Computed values

HISS predicts that fluorite-type radium difluoride(311) surface (thickness t = 9.5 Å) has a calculated minimum direct band gap of 7.093 eV.
hybrid DFT (HSE06) predicts that Sn3SeTe2(11-20) surface (P-3m1) (thickness t = 8.7 Å) has a calculated minimum direct band gap of 1.157 eV.
HISS gives CaMg2S3(010) surface (Immm) (thickness t = 10.8 Å) a calculated minimum direct band gap of 4.682 eV.
DFT (r2SCAN) gives the (110) surface of Ba2MgSO6 (Fm-3m) (11.0 Å film) a calculated minimum direct band gap of 1.745 eV.
HISS+SOC predicts that ZnPSeS2 (C2/m) has a calculated minimum direct band gap of 3.639 eV.
hybrid DFT (HSE06) predicts that CsPbBiCl6(11-20) surface (P312) (thickness t = 7.3 Å) has a calculated minimum direct band gap of 4.685 eV.
HISS gives the (110) surface of Fr2RbLuF6 (Fm-3m) (6.8 Å film) a calculated minimum direct band gap of 7.606 eV.
MS0 predicts that a 2D slab of SnInS2Br (P21/m) (layer count 2) has a calculated minimum direct band gap of 1.880 eV.
HISS predicts that BaCaPb (P4/nmm) has a calculated minimum direct band gap of 0.810 eV.
hybrid DFT (HSE06) predicts that the (101) surface of Cd2GeSe4 (I-42m) (21.0 Å film) has a calculated minimum direct band gap of 2.454 eV.
hybrid DFT (HSE06) predicts that MgCuP (P4/nmm) has a calculated minimum direct band gap of 1.165 eV.
In experiments on bulk CaO (NaCl type, Fm-3m), the smallest direct gap is 6.88 eV (single crystal, 2 K, direct gap at X point). DFT-LDA gives calcia(10-11) surface (P63/mmc) (thickness t = 8.3 Å) a calculated minimum direct band gap of 2.270 eV.
DFT-LDA predicts that a 2D slab of RhTeBr (C2/m) (layer count 2) has a calculated minimum direct band gap of 0.731 eV.
hybrid DFT (HSE06) gives the (001) surface of BaCuBSe3 (C2/m) (14.1 Å film) a calculated minimum direct band gap of 1.831 eV.
hybrid DFT (HSE06) predicts that Ba2SbSnP(010) surface (P21/m) (thickness t = 9.2 Å) has a calculated minimum direct band gap of 1.433 eV.
hybrid DFT (HSE06) predicts that lutetium oxyselenide(11-20) surface (P-3m1) (thickness t = 5.6 Å) has a calculated minimum direct band gap of 2.534 eV.
hybrid DFT (HSE06) predicts that Mg2AgInS4(010) surface (Cm) (thickness t = 6.1 Å) has a calculated minimum direct band gap of 2.086 eV.
PBEsol+D3(BJ) gives Ba3AlN3 (P63/m) a calculated minimum direct band gap of 0.431 eV.
hybrid DFT (HSE06) predicts that BeCd3S4(100) surface (I-42m) (thickness t = 11.2 Å) has a calculated minimum direct band gap of 1.720 eV.
HSE12+SOC predicts that Ba2PI (R-3m) has a calculated minimum direct band gap of 2.199 eV.
DFT (PBEsol) predicts that BaTlSb (P63mc) has a calculated minimum direct band gap of 1.040 eV.
HSE12s gives a (001) film of MgCd4O5 (about 9 Å thick, with Zn for the outermost Cd) a calculated minimum direct band gap of 2.480 eV.
N12-SX predicts that MgZnTe2 (Pnma) has a calculated minimum direct band gap of 2.650 eV.
HISS gives TiSnS4(010) surface (P21/c) (thickness t = 9.2 Å) a calculated minimum direct band gap of 1.638 eV.
mTASK predicts that Mg6Bi2N(111) surface (Fm-3m) (thickness t = 10.4 Å) has a calculated minimum direct band gap of 1.240 eV.
MS0 gives KAg2PSe4 (I-42m) a calculated minimum direct band gap of 1.601 eV.
HSE06+D3 predicts that a sheet of ZrWMoS6 (Cm) (1 layer) has a calculated minimum direct band gap of 0.987 eV.
OFR2 predicts that BaCaTe4 (P4/nbm) has a calculated minimum direct band gap of 1.106 eV.
MS0 predicts that Mg2Zn3STe4(11-20) surface (R3m) (thickness t = 6.4 Å) has a calculated minimum direct band gap of 2.422 eV.
HSE03 predicts that a 2D slab of HfPt2S3Se3 (Cm) (layer count 3) has a calculated minimum direct band gap of 1.125 eV.
In the lab, bulk BeO (P63mc) shows a band gap of 10.5 eV. HISS predicts that zinc-blende beryllium monoxide(110) surface (thickness t = 5.4 Å) has a calculated minimum direct band gap of 8.109 eV.
Experimentally, bulk Bi2O3 (β, tetragonal, P-421c) has a band gap of 2.58 eV. HISS gives bismuth trioxide(010) surface (Pbcn) (thickness t = 7.8 Å) a calculated minimum direct band gap of 4.223 eV.